First-principles data

We ran DFT-r2SCAN on TaTiMo2Al12 in Fmmm, No. 69 and found that its a-axis lattice constant is 7.597 angstrom, its length of lattice vector b is 7.610 angstrom and its c-axis lattice parameter is 16.81 angstrom.